Simulation summary

| crystal | space group | method | result |
|---|---|---|---|
| CeAgP4O12 | P21/c | r²SCAN+U | modulus of elasticity in shear 30 GPa; E 74 GPa |
| In5RuEu | P4/mmm, No. 123 | r2SCAN | mean atomic volume 24 Å3/atom |